DFT results

W (Pm-3n), dilute Mo solute
functional: r2SCAN meta-GGA
remark: it replaces W
solution energy E_sol (elemental solute reference): 0.08 eV
volume change of the host lattice: -0.2 Å³ per solute atom

hexagonal HfRhGa (P-62m, hexagonal), As in dilute solid solution
functional: r2SCAN meta-GGA
remark: it replaces Ga; with a chemical potential of -0.73 eV for the replaced atom
solution energy E_sol (elemental solute reference): -1.06 eV

graphite (carbon) (P63/mmc, hexagonal), Cr in dilute solid solution
functional: r2SCAN+rVV10
remark: it replaces C
solution energy E_sol (elemental solute reference): 4.75 eV
E_sol at the solubility limit: 4.82 eV
volume change of the host lattice: 4.7 Å³ per solute atom
impurity moment μ_imp: 1.8 Bohr magnetons

Sc2RuAl3 (P63/mmc), dilute Pt solute
functional: r2SCAN meta-GGA
remark: it replaces Ru; with a chemical potential of -1.65 eV for the replaced atom
solution energy E_sol (elemental solute reference): -3.02 eV

ScMnGe (P-62m), dilute Se solute
functional: r2SCAN meta-GGA
remark: it replaces Ge; with a chemical potential of -1.44 eV for the replaced atom
solution energy E_sol (elemental solute reference): -1.99 eV

orthorhombic FePd2Se2 (Ibam, orthorhombic), P in dilute solid solution
functional: r2SCAN meta-GGA
remark: it replaces Se; with a chemical potential of -0.63 eV for the replaced atom
solution energy E_sol (elemental solute reference): -0.86 eV

beta-WB (Cmcm), dilute Ir solute
functional: r2SCAN meta-GGA
remark: it replaces W; with a chemical potential of -0.35 eV for the replaced atom
solution energy E_sol (elemental solute reference): 1.01 eV

W2N (P63/mmc), dilute Al solute
functional: r2SCAN meta-GGA
remark: it replaces W; with a chemical potential of 0.0 eV for the replaced atom
solution energy E_sol (elemental solute reference): -0.14 eV

orthorhombic TiCoSi (Pnma, orthorhombic), Ga in dilute solid solution
functional: r2SCAN meta-GGA
remark: it replaces Si; with a chemical potential of -1.37 eV for the replaced atom
solution energy E_sol (elemental solute reference): -0.08 eV

tetragonal Fe7Al (I4/mmm, tetragonal), V in dilute solid solution
functional: r2SCAN meta-GGA
remark: it replaces Al; with a chemical potential of -0.83 eV for the replaced atom
solution energy E_sol (elemental solute reference): -0.62 eV

tetragonal LaScSb (I4/mmm, tetragonal), Si in dilute solid solution
functional: r2SCAN+rVV10
remark: it replaces Sb; with a chemical potential of -3.01 eV for the replaced atom
solution energy E_sol (elemental solute reference): -1.95 eV

hexagonal ZrCoGa (P-62m, hexagonal), Ba in dilute solid solution
functional: r2SCAN meta-GGA
remark: it replaces Zr; with a chemical potential of -0.87 eV for the replaced atom
solution energy E_sol (elemental solute reference): 3.14 eV

trigonal IrSn4 (P3121, trigonal), Al in dilute solid solution
functional: r2SCAN meta-GGA
remark: it replaces Sn; with a chemical potential of 0.0 eV for the replaced atom
solution energy E_sol (elemental solute reference): -0.38 eV

tetragonal MgPd5P (P4/mmm, tetragonal), Si in dilute solid solution
functional: r2SCAN meta-GGA
remark: it replaces P; with a chemical potential of -2.25 eV for the replaced atom
solution energy E_sol (elemental solute reference): -2.22 eV

ε-Fe2N-type ditungsten carbide, Ru in dilute solid solution
functional: r2SCAN meta-GGA
remark: it replaces W; with a chemical potential of 0.0 eV for the replaced atom
solution energy E_sol (elemental solute reference): 0.56 eV

Pu2C3-type yttrium sesquicarbide, dilute oxygen incorporated on the carbon sublattice
functional: r2SCAN meta-GGA
remark: with a chemical potential of -0.32 eV for the replaced atom
solution energy E_sol (elemental solute reference): -3.11 eV

Sc3S4 (C2/m), dilute La solute on Sc's site
functional: r2SCAN meta-GGA
remark: with a chemical potential of -2.62 eV for the replaced atom
solution energy E_sol (elemental solute reference): -2.38 eV

PbOsO3 (Fd-3m), dilute Cu solute
functional: r2SCAN meta-GGA
remark: it replaces Os; with a chemical potential of 0.0 eV for the replaced atom
solution energy E_sol (elemental solute reference): 0.01 eV

MnCoGe (Pnma), dilute B solute on Ge's site
functional: r2SCAN meta-GGA
remark: with a chemical potential of 0.0 eV for the replaced atom
solution energy E_sol (elemental solute reference): 0.37 eV

tetragonal YZnSn2 (P4/nmm, tetragonal), Sb in dilute solid solution
functional: r2SCAN meta-GGA
remark: it replaces Sn; with a chemical potential of 0.0 eV for the replaced atom
solution energy E_sol (elemental solute reference): -0.46 eV

rhombohedral ZrAl8C7 (R-3m, rhombohedral), Sn in dilute solid solution
functional: r2SCAN meta-GGA
remark: it replaces Al; with a chemical potential of -0.39 eV for the replaced atom
solution energy E_sol (elemental solute reference): 1.91 eV

WC-type MoN (P-6m2), dilute Te solute
functional: r2SCAN meta-GGA
remark: it replaces Mo; with a chemical potential of 0.0 eV for the replaced atom
solution energy E_sol (elemental solute reference): 5.63 eV

orthorhombic NiPd2Te2 (Ibam, orthorhombic), W in dilute solid solution
functional: r2SCAN meta-GGA
remark: it replaces Pd; with a chemical potential of -0.42 eV for the replaced atom
solution energy E_sol (elemental solute reference): 1.29 eV

rock-salt hafnium nitride, dilute fluorine incorporated on the nitrogen sublattice
functional: r2SCAN meta-GGA
remark: with a chemical potential of -3.23 eV for the replaced atom
solution energy E_sol (elemental solute reference): -2.17 eV

L12 NiPt3 (Pm-3m, cubic), Si in dilute solid solution
functional: r2SCAN meta-GGA
remark: it replaces Pt; with a chemical potential of -0.03 eV for the replaced atom
solution energy E_sol (elemental solute reference): -1.43 eV

Cu3Au-type Mn3Ge, Hf in dilute solid solution
functional: r2SCAN meta-GGA
remark: it replaces Mn; with a chemical potential of -0.05 eV for the replaced atom
solution energy E_sol (elemental solute reference): -0.05 eV

orthorhombic Ti3B4 (Immm, orthorhombic), Rh in dilute solid solution
functional: r2SCAN meta-GGA
remark: it replaces Ti; with a chemical potential of -0.26 eV for the replaced atom
solution energy E_sol (elemental solute reference): 0.26 eV

HfTe3 (P21/m), dilute Al solute
functional: r2SCAN+rVV10
remark: it replaces Hf; with a chemical potential of -2.89 eV for the replaced atom
solution energy E_sol (elemental solute reference): 0.06 eV

Cu3Au-type Ni3Pt, Mg in dilute solid solution
functional: r2SCAN meta-GGA
remark: it replaces Ni; with a chemical potential of -0.05 eV for the replaced atom
solution energy E_sol (elemental solute reference): -0.76 eV

orthorhombic CoRu (Pmma, orthorhombic), Y in dilute solid solution
functional: r2SCAN meta-GGA
remark: it replaces Ru; with a chemical potential of 0.0 eV for the replaced atom
solution energy E_sol (elemental solute reference): 0.73 eV

beta1-Cu3Al, Ru in dilute solid solution
functional: r2SCAN meta-GGA
remark: it replaces Cu; with a chemical potential of -0.06 eV for the replaced atom
solution energy E_sol (elemental solute reference): -0.04 eV

HfCoSi (Pnma), dilute P solute
functional: r2SCAN meta-GGA
remark: it replaces Si; with a chemical potential of -1.59 eV for the replaced atom
solution energy E_sol (elemental solute reference): -2.43 eV